Compound  Symmetry  Case  Theory  Remark  Change in the work of rigid separation from the pure host value, per boron atom [eV]  Critical stress σc for rigid cleavage, estimated at the r²SCAN peak-stress opening [GPa]  Relative change in peak traction compared with the pure crystal, estimated at the r2SCAN peak opening [%]
Ru  P63/mmc  cleavage through a sheet of interstitial B in the (0001) plane, 3.95 B per nm² or 1 per 4 primitive cells of the plane, neutral cell, cut between atomic planes 2.13 Å apart  RPBE on rescaled r2SCAN geometries  not checked against measurements  -0.40  34.6  -0.9